DFT results

Crystal & Case & Method & Remark & Result \\
\hline
(2×1)-reconstructed Si$_{0.5}$Ge$_{0.5}$(100) surface with each dimer atom terminated by one fluorine atom & etch step (*Ge)(*Si)(*SiF)GeF + HF(g) → (*Ge)(*SiF)GeF2 + *SiH (HF breaking the Ge-Si back bond), at the Ge that starts bonded to F at 1.75, Si at 2.40, Si at 2.47 and Ge at 2.44 Å, whose 2.40 Å bond breaks, 1.22 nm² cell & r²SCAN+rVV10 & one random arrangement of the alloy & Ge-F distance at the transition state (a bond that the reaction forms) 1.97 Å; Si-H distance at the transition state (a bond that the reaction forms) 1.90 Å; scissile F–H bond length in the transition structure 1.10 Å; scissile Ge–Si bond length in the transition structure 3.00 Å; TS imaginary frequency (lower bound) 588 cm⁻¹ \\
Ge(100)-2×1 with the dangling bond of every dimer atom saturated by one H & etch step (*Ge)GeF3 → *GeF + GeF2(g) (GeF2 leaving; once the site has reacted with 2 HF), 1.28 nm² cell & r²SCAN+rVV10 & - & Ge-F distance at the transition state (a bond that the reaction forms) 2.33 Å; scissile Ge–F bond length in the transition structure 1.90 Å; TS bond distance of the Ge–Ge bond cleaved in the reaction 2.75 Å \\